DFT results

Q: What does DFT-r2SCAN give for a complex of Ca incorporated on the Zr sublattice and an O vacancy defect in monoclinic ZrO2 (No. 14) (charge -2, on the O site with 3 Zr at 2.05 to 2.16 Å, atom: O with 2 Zr at 1.96 to 2.07 Å and 1 Ca at 2.20 Å, 2.2 Å from the defect) (remark: the vacancy's electrons may be shared out unevenly)?
A: The Bader charge of O (ground state) is -1.30 e and the change in the Bader charge of O (from the perfect crystal) is 0.00 e.